Simulation summary

Crystal  Space group  Theory  Remark  Result
cubic TaRuNiZn  F-43m  LDA  without LO-TO splitting  highest optical phonon frequency at Γ 216 1/cm
orthorhombic PbZnS2  Pmn2_1  LDA  doubtful: the gap is so narrow that the bands may be inverted  CBM effective mass 0.25 mₑ